First-principles data

Formula; Space group; System; Functional; Remark; Result
La3ZnIn2; P4/mmm; (110) surface, 8.0 Å film; DFT-PBEsol; -; work function 3.21 eV
PbSnSe₂; P1̄; Bi_Se center (next to 2 Pb and 4 Sn), substitution level 1/12; DFT-HSE06; doubtful: it includes the strain energy of another functional's geometry; ΔE_sub 1.56 eV
ZrTe5; Cmcm; Co substituting for Zr, 1 in 6; r2SCAN+rVV10; doubtful: the moment doesn't fit the electron count, so bands are partly filled on this k-mesh; "net μ_spin per cell 3.5 μB; largest single-site spin moment (m_max) 2.233 μB"
Mg₃Y₂Si₃N₈; Pm; Hᵢ× center, cell size N_atoms = 32; DFT-PBEsol; -; "calculated largest energy gap near the Fermi level 1.599 eV; calculated energy separation between the highest filled and lowest empty states 0.000 eV"
BeCd₂ZnS₄(112̄0) surface; R3m; d_slab = 5.8 Å; DFT-PBEsol; -; EA 3.87 eV
Ge4SeTe3; Cm; As substituting for Te (site 2 of 2), 1 in 9; DFT-HSE06; -; "calculated largest energy gap near the Fermi level 0.380 eV; calculated energy separation between the highest filled and lowest empty states 0.000 eV"
CdGa₂GeO₆(001) surface; C2/c; d_slab = 5.2 Å; DFT-HSE06; -; calculated E_gap 3.31 eV
Ta2WAu; Ama2; -; r2SCAN+SOC; -; N(E) within ~0.4 eV of EF 0.979 states/eV per atom